Simulation summary

r2SCAN predicts that Pb6ZnSTe6 (space group R3m) has a me* of 0.20 m0.

r²SCAN+D3(BJ)-ATM gives C7H5Br2NO2 (space group P-1, No. 2) (remark: doubtful) a me* of 5.72 m0.

HSE06 predicts that Rb2LiAuH6 (space group I4/mmm) has a me* of 0.89 m0.

TPSS predicts that AgAlSe2O8 (space group C2/m, No. 12) has a me* of 0.47 m0.

HSE06+D3(BJ) predicts that C6H5I2N (space group P2_12_12_1, No. 19) (+2% biaxial strain parallel to (010), zero out-of-plane strain) has a me* of 1.79 m0.

PBEsol predicts that Na2BaBe2F8 (space group R-3m) has a me* of 0.55 m0.

PBEsol gives Pb3SnMgTe5 (space group R3m) a me* of 0.17 m0.

r2SCAN gives GaAl6P4As3 (space group R3m) a me* of 0.33 m0.

GLLB-SC gives Cs2AgBiCl6 double perovskite (space group Fm-3m) a me* of 0.37 m0.

HSE06+D3(BJ) gives C9H5N (space group P-1, No. 2) (ε_biax = -0.75% in the (001) plane) (remark: doubtful) a me* of 1.26 m0.

LDA gives CaIn2Te4 (space group I422, No. 97) a me* of 0.21 m0.

PBEsol predicts that BSb (space group P42/mnm) (+1.2% shear strain between [110] and [001]) has a me* of 0.36 m0.

PBEsol gives Ga2SnGeO7 (space group Cm, No. 8) (at the lattice parameters of In2SnGeO7) a me* of 0.18 m0.

HLE16 gives Pb3Sc4O9 (space group R3, No. 146) a me* of 0.70 m0.

r²SCAN+rVV10 gives RhSi4O10 (space group P4/ncc, No. 130) (remark: doubtful) a me* of 4.17 m0.

r2SCAN predicts that NaLiZnO2 (space group P3m1, No. 156) (-1.2% uniaxial deformation along [0001]) has a me* of 0.32 m0.